DFT results

As1 Ga3 Sb2 in No. 156, neutral Sb interstitial, calculated in a cell of 24 atoms by DFT (PBE) -> largest displacement of a host atom 1.924 Å
C1 N1 Nb1 Ta1 in No. 156, neutral N interstitial, calculated in a cell of 36 atoms by DFT (PBEsol) -> largest displacement of a host atom 0.694 Å
Mg1 Se2 Sr1 in No. 166, neutral Li interstitial defect, -1.5% equibiaxial strain in (0001) ∥ cubic {111}, supercell size: 28 atoms by DFT (PBEsol) -> largest displacement of a host atom 0.253 Å
ordered Ge<sub>2.5</sub>Si<sub>0.5</sub>N<sub>4</sub> in No. 82, neutral N interstitial, calculated in a cell of 28 atoms by DFT (r2SCAN) -> largest displacement of a host atom 0.587 Å
H1 Ti1 in No. 225, neutral H interstitial, calculated in a cell of 54 atoms by DFT (r2SCAN) -> largest displacement of a host atom 0.161 Å
ordered Zr<sub>0.5</sub>Ti<sub>0.5</sub>H in No. 47, neutral Ti interstitial, calculated in a cell of 32 atoms by DFT (PBE) -> largest displacement of a host atom 1.092 Å
B6 Mn2 Ti1 in No. 166, neutral H interstitial defect, calculated in a cell of 36 atoms by DFT (PBE) -> largest displacement of a host atom 0.073 Å
Cd2SnS3 in P-3m1, neutral Ar interstitial, 24-atom cell by DFT (r2SCAN) -> largest displacement of a host atom 2.203 Å
delafossite CuScO<sub>2</sub> in No. 166, neutral H interstitial defect, calculated in a cell of 28 atoms by DFT (PBE) -> largest displacement of a host atom 0.149 Å
ordered AlAs<sub>0.5</sub>P<sub>0.5</sub> in No. 156, neutral Li interstitial defect, calculated in a cell of 36 atoms by DFT (PBE) -> largest displacement of a host atom 0.119 Å
La1 Pb3 in No. 123, neutral H interstitial defect, 32-atom supercell at +1% (001) epitaxial strain by DFT (PBEsol) -> largest displacement of a host atom 0.135 Å
Al2 Ru1 in No. 139, neutral H interstitial defect, calculated in a cell of 27 atoms by DFT (r2SCAN) -> largest displacement of a host atom 0.209 Å
Ni in No. 166, neutral N interstitial defect, 27-atom supercell at +1.6% (111) epitaxial strain by DFT (PBE) -> largest displacement of a host atom 0.072 Å
Al1 Ga1 In4 N6 in No. 156, neutral Ga interstitial, calculated in a cell of 36 atoms by DFT (PBEsol) -> largest displacement of a host atom 1.258 Å
Hf2ZrTiO8 in I-4, neutral H interstitial, 24-atom cell by DFT (PBE) -> largest displacement of a host atom 0.325 Å
As1 Ga2 N1 in No. 156, neutral As interstitial, calculated in a cell of 32 atoms by DFT (PBE) -> largest displacement of a host atom 2.172 Å